We ran DFT-r2SCAN on zinc(II) selenide [R3m] ((0001) in-plane biaxial strain of +0.5%) and found that its harmonic mean of the directional hole effective masses is 0.297 m0, its E(ε) − E(0) is 0.408 meV atom⁻¹ and its direction-averaged in-plane stress σ$_{ip}$ (positive for tension) is 0.658 GPa. Measurements on unstrained ZnSe (zincblende, F-43m) find a hole mass of 0.6 m_e (300 K). When La2Y3LuO9 [P3m1] is calculated with DFT-PBEsol, the volume per atom is 14.0 Å³ per atom. When NaAgI6 [P-1] is calculated with DFT-r2SCAN, the volume per atom is 44.7 Å³ per atom. When cubic potassium cadmium fluoride is calculated with DFT (LDA), the theoretical smallest valence-to-conduction band gap at the same k-point is 4.604 eV. We ran DFT-HSE06 on UPt2Sn [P63/mmc] (+2.4% biaxial strain in the (0001) plane, other dimensions held) and found that its near-Fermi-level density of states (DOS, window half-width ≈ 0.2 eV) is 0.625 states/eV per atom, its spin polarisation of the electronic states near the Fermi level is 8.57 % and its highest spin magnetic moment among all atomic sites is 1.998 μB. When Cs$_{3}$RbSe$_{2}$ [I-42d] is calculated with DFT (LDA) (remark: doubtful: it includes the strain energy of another functional's geometry), the configurational energy (P-4m2 ordering taken as zero) is -1.627 meV atom⁻¹. When YSc$_{3}$AlN$_{5}$ [Imm2] is calculated with DFT-PBEsol, the median photon energy hν for optical transitions is 4.018 eV. We ran DFT-r2SCAN on Ta3Ti2W3 [Immm] and found that its volume per atom is 16.8 Å³ per atom. We ran DFT-PBEsol on NiPd$_{5}$Cd$_{2}$ [I4/mmm] and found that its near-Fermi-level density of states (DOS, window half-width ≈ 0.2 eV) is 0.987 states/eV per atom, its spin polarisation of the electronic states near the Fermi level is -30.73 % and its highest spin magnetic moment among all atomic sites is 0.664 μB. We ran PET-OMat-S (machine-learned potential) on O3-NaCoO2 [R-3m] (+1% uniaxial strain along [1-100]) and found that its volume per atom is 9.7 Å³ per atom. We ran DFT-PBEsol on Pd$_{2}$Al [P6$_{3}$/mmc] (constrained to the Pd$_{2}$Pb lattice) and found that its near-Fermi-level density of states (DOS, window half-width ≈ 0.2 eV) is 0.386 states/eV per atom, its elastic constant C$_{11}$ is 47.11 GPa, its elastic constant C$_{12}$ is 79.89 GPa, its elastic constant C$_{13}$ is 25.47 GPa, its elastic constant C$_{33}$ is 116.7 GPa and its elastic constant C$_{44}$ is 8.38 GPa. We ran HISS on Sr4In2Hg6Sn3Ge5 [Fmm2] and found that its volume per atom is 26.2 Å³ per atom. We ran LDA+SOC on dimanganese nitride [P-31m] and found that its net spin moment is 1.22 μB/atom. When Sc3BiTe5Se [P21/m] is calculated with DFT-PBEsol, the harmonic mean of the directional hole effective masses is 0.572 m0. We ran DFT-PBEsol on CoAu$_{5}$ [C2/m] and found that its net spin moment is 0.29 μB/atom. We ran DFT-r2SCAN on Nb4C3P [R-3m] and found that its ρ is 7.284 g/cc, its mean NN distance is 2.266 angstrom, its a-axis lattice constant is 3.214 angstrom, its unit-cell parameter c is 33.54 angstrom and its d$_{avg}$ (Nb site to first-shell neighbours) is 2.236 angstrom.